First-principles data

crystal	symmetry	system	functional	remark	result
IrCo2	P-3m1, trigonal	uniaxial [0001] strain of +1.2%	r²SCAN	not the ground state	magnetic moment 1.44 μB/atom
Li2NbSe2	P-4m2	+0.8% biaxial strain in the (001) plane	LDA	-	N(E) within ~0.2 eV of EF 0.750 states/eV per atom
ReRu2Si	Fm-3m, cubic	-	PET-OMat-S (machine-learned potential)	-	V/N 13.9 Å³ per atom
Ba2CoWS6	Fm-3m	at 8 GPa	PBE	-	lattice constant a 9.238 Å; density 5.980 g/cm^3; mean nearest-neighbour distance 2.478 Å; avg. NN distance at the Ba site (12 neighbors) 3.266 Å